Calculated properties

compound  symmetry  case  method  remark  result
ScAl₇N₈  Cm, no. 8  nickel in an interstitial position, alloy with ordered site occupancies  r2SCAN with HSE06 band edges  a lower state may be missing; the carriers may be the host's own; a charge may not be stable  q_max (stable charge states) 3 e
amorphous In-Ga-Zn-O (In:Ga:Zn = 1:3:2)  -  Zn atom (bonded to 4 O; 3.29 Å from the defect) at an O vacancy (charge 0; the missing O was bonded to 3 Ga; nearest metals Ga at 1.4 Å, Ga at 1.6 Å, Ga at 3.3 Å, Zn at 3.3 Å and Zn at 3.3 Å)  DFT-r2SCAN  not checked against measurements; a learned potential made the glass; with the core hole its sign may differ  initial-state Zn 1s core-level binding energy shift relative to the Zn average in the defect-free film -0.10 eV; ΔEB(Zn 1s, initial state) with respect to the same site in the defect-free cell 0.09 eV